{"formula": "OH-terminated amorphous SiO2 (4.1 OH nm⁻²)", "case": "reaction O-H* + HfCl4 → O-HfCl3* + HCl at a full inhibitor layer of (dimethylamino)dimethyl(octyl)silane (bound by SiMe2(nOct)(NMe2) + H* → SiC10H23* + C2H7N; 2.8 per nm²), less one molecule per cell,, 1.45 nm² surface unit cell, gas-phase pressure of 10 Pa", "xc": "transition-state theory on r2SCAN+rVV10", "remark": "not checked against measurements; an unconfirmed saddle; one patch of a glass that a learned potential made; the reference layer relaxed to a lower form; the slab has a lower form; with estimated vibrations", "activation energy for reaction out of the adsorbed state from the Arrhenius equation at 250 °C [eV]": 0.82, "log₁₀ of the Arrhenius prefactor for the surface reaction starting from the adsorbed state, in s⁻¹, at 250 °C": 13.1, "log10 of the forward rate constant from the adsorbed state (s⁻¹) at 250 °C": 5.2, "log10(k_−1/s⁻¹) for the reverse step at 250 °C": 12.5, "log10 γ (γ = reaction probability per collision) at 250 °C": -3.1}
{"formula": "clean Cu(111)", "case": "reaction Hf(NMe2)4 → Hf(NMe2)3* + NMe2* (Hf(NMe2)4 = tetrakis(dimethylamido)hafnium) at a full inhibitor layer of octylphosphonic acid (bound by OctPO3H2 → PC8H18O3* + ½ H2; 5.4 per nm²), 1.48 nm² surface unit cell, gas-phase pressure of 10 Pa", "xc": "transition-state theory on r2SCAN+rVV10", "remark": "not checked against measurements; a surface atom is drawn up, over an unknown barrier; from a constrained structure, not a true saddle; its electronic state is in doubt; the inhibitors move aside, over an unknown barrier; with estimated vibrations", "activation energy for reaction out of the adsorbed state from the Arrhenius equation at 250 °C [eV]": 4.77, "log₁₀ of the Arrhenius prefactor for the surface reaction starting from the adsorbed state, in s⁻¹, at 250 °C": 9.9, "log10 of the forward rate constant from the adsorbed state (s⁻¹) at 250 °C": -36.0, "log10 γ (γ = reaction probability per collision) at 250 °C": -50.9}